optB86b-vdW predicts that La2NTe(100) in P4/nmm, no. 129 (9.4 Å thick) has a calculated band gap of 0.00 eV.